{"formula": "RhAl5", "sg": "I4/mcm", "xc": "time-dependent r2SCAN", "energy loss at the strongest EEL peak by time-dependent density functional theory [eV]": 16.6}
{"formula": "V3B2", "sg": "P4/mbm", "xc": "time-dependent LDA", "energy loss at the strongest EEL peak by time-dependent density functional theory [eV]": 23.8}